Computed values

formula & space group & functional & lightness (L*) & CIE a* & CIE b* & CIELAB chroma \\
\hline
ScCo2Si2 & I4/mmm & r2SCAN & 71 & 8 & 2 & 8 \\
hexagonal TaMoSe$_{4}$ & P$\bar{6}$m2 & r²SCAN+rVV10 & 68 & -3 & -5 & 6 \\
rhombohedral Hf$_{2}$CrCo$_{3}$ & R$\bar{3}$m & r2SCAN & 82 & 1 & 1 & 2 \\
MgAg2Zn9 & R-3m & r2SCAN & 87 & 1 & -2 & 3 \\
rhombohedral Pd$_{4}$Ga$_{3}$Si & R3 & r2SCAN & 81 & -3 & 6 & 7 \\
TaSiAs & P4/nmm & r2SCAN & 75 & 2 & -3 & 4 \\
ScPtGa & Pnma & r2SCAN & 72 & 2 & 0.00 & 2 \\
Co3GeSi2 & P6/mmm & r2SCAN & 79 & 1 & 22 & 22 \\
La6AsP5 & C2/m & r²SCAN+rVV10 & 63 & 3 & 1 & 3 \\
YPdCu & C2/m & r2SCAN & 76 & 0.00 & 0.00 & 1 \\
hexagonal DyZnAl & P6$_{3}$/mmc & r2SCAN & 71 & 6 & 10 & 11 \\
Ba2Ca3Rh2 & C2/m & r2SCAN & 77 & 0.00 & 1 & 1 \\
orthorhombic MgIr$_{2}$In$_{2}$ & Immm & r2SCAN & 76 & 0.00 & 4 & 4 \\
orthorhombic TiPd$_{2}$In$_{2}$ & Pmmn & r2SCAN & 79 & 0.00 & 2 & 2 \\
orthorhombic La$_{2}$Pd$_{5}$Al$_{3}$ & Ibam & r2SCAN & 79 & 3 & 4 & 5 \\
orthorhombic ScMn$_{2}$CP & Cmcm & r2SCAN & 75 & 4 & 4 & 5 \\
YRu2Si2 & I4/mmm & r2SCAN & 74 & -3 & 9 & 9 \\
hexagonal ScNi$_{3}$Ga$_{2}$ & P6/mmm & r2SCAN & 75 & 0.00 & 9 & 9 \\
tetragonal La$_{2}$Pd$_{3}$PtAl$_{4}$ & P$\bar{4}$m2 & r2SCAN & 82 & -2 & 11 & 11 \\
tetragonal La$_{2}$IrZn$_{3}$Ga$_{4}$ & P$\bar{4}$m2 & r2SCAN & 80 & 0.00 & 4 & 4 \\
tetragonal NiIr$_{3}$ & P4/mmm & r2SCAN & 89 & -1 & 2 & 2 \\
monoclinic CuZn$_{13}$ & C2/m & r2SCAN & 92 & 0.00 & -1 & 1 \\
orthorhombic Y$_{6}$MgAl$_{5}$ & Cmmm & r2SCAN & 82 & 1 & 2 & 2 \\
Ti2Ir & Cmcm & r2SCAN & 81 & 1 & 7 & 7 \\